Calculated properties

Compound; Symmetry; Case; Method; Remark; Result
ZrScSe3; P-6c2; -; GGA-PBEsol; -; atomic volume 23.2 Å3/atom
Co2TeO3Cl2; P21/m; sheet, 1 layer; rVV10; -; electron affinity 6.22 eV
Ag2SiSe3; Cmc21; -; GGA-PBEsol; -; formation energy per atom -0.22 eV atom⁻¹
Hf2S3; C2/m; (010) slab, film 21.2 angstroms in thickness; WC; doubtful: it includes the strain energy of another functional's geometry; specific surface energy 0.78 J/m^2
Ce2Si7; Cmmm; Sn substituting for Si (4-fold site), 1 in 28; PET-OMat-S (machine-learned potential); -; ΔE_sub 0.94 eV
rock-salt ScAs; Fm-3m; (001) surface, 16.2 Å film; SevenNet-l3i5 (machine-learned potential); -; specific surface energy 0.60 J/m^2
Ge2STe; P21/m; -; SevenNet-l3i5 (machine-learned potential); -; formation energy per atom -0.14 eV atom⁻¹
Al2GaInP2Sb2; Cm; (010) slab, film 8.3 angstroms in thickness; PBEsol+D3(BJ); doubtful: it includes the strain energy of another functional's geometry; specific surface energy 0.75 J/m^2